Calculated properties

[scalar-relativistic CCSD(T)] chlorine–tellurium neutral-atom pair in isolation, lowest potential curve found, separated-atom asymptote set to zero (remark: not checked against measurements): E_int at R = 0.4 Å = 2935.3 eV, E_int at R = 0.45 Å = 2136.3 eV, E_int at R = 0.5 Å = 1602.7 eV, E_int at R = 0.6 Å = 952.5 eV, E_int at R = 0.7 Å = 569.4 eV, E_int at R = 0.8 Å = 354.3 eV
[scalar-relativistic LDA] an isolated pair of neutral K and Mn atoms, lowest electronic state found, relative to the separate atoms (remark: not checked against measurements): E_int at R = 1.8 Å = 2.396 eV, E_int at R = 2 Å = 1.131 eV, E_int at R = 2.2 Å = 0.449 eV, E_int at R = 2.4 Å = 0.018 eV, E_int at R = 2.6 Å = -0.237 eV, E_int at R = 2.8 Å = -0.405 eV
[scalar-relativistic Hartree-Fock] nickel–arsenic neutral-atom pair in isolation, lowest potential curve found, separated-atom asymptote set to zero (remark: not checked against measurements): E_int at R = 0.6 Å = 813.2 eV, E_int at R = 0.7 Å = 472.5 eV, E_int at R = 0.8 Å = 281.4 eV, E_int at R = 0.9 Å = 169.4 eV, E_int at R = 1 Å = 102.0 eV, E_int at R = 1.1 Å = 62.68 eV
[scalar-relativistic ωB97M-V] an isolated pair of neutral N and O atoms, lowest electronic state found, relative to the separate atoms (remark: not checked against measurements): E_int at R = 0.6 Å = 68.27 eV, E_int at R = 0.7 Å = 29.00 eV, E_int at R = 0.8 Å = 9.349 eV, E_int at R = 0.9 Å = -0.675 eV, E_int at R = 1 Å = -5.130 eV